Calculated properties

Formula; Symmetry; Functional; Elastic stiffness coefficient c33 [GPa]; Elastic stiffness coefficient c44 [GPa]; Poisson's ratio from the Hill-averaged bulk and shear moduli; Speed of sound (longitudinal, polycrystalline) [km/s]; Polycrystalline transverse sound velocity [km/s]; θ_D from the mean sound velocity [K]
Ba2PtNi3; R-3m; DFT-r2SCAN; 125.6; 24.79; 0.365; 3.549; 1.636; 206.6